DFT results

Crystal; Space group; Theory; Closest Sc–Se contact distance [angstrom]
scandium(III) selenide; P-31c, #163; DFT-r2SCAN; 2.67